Computed values

Q: What does DFT-HSE06 give for the yttrium tin molybdenum oxide Y2SnMoO8 (No. 82)?
A: The density is 5.785 g/cm³, the mean distance to the nearest neighbour is 1.943 Å, the lattice constant a is 5.200 Å, the lattice constant c is 11.05 Å and the mean distance from the Sn site to its 4 nearest neighbours is 1.970 Å.

Q: What does r2SCAN+SOC give for InAuSTe (No. 24)?
A: The calculated band gap is 0.0 eV.

Q: What does DFT-PBEsol give for CsRbLi2S2 (P4mm)?
A: The energy of formation is -1.2 eV/atom.

Task: estimate the DFT-PBEsol result for Ca2Zr3O8 (C2/m) (remark: without LO-TO splitting).
Answer: top optical phonon 634 cm-1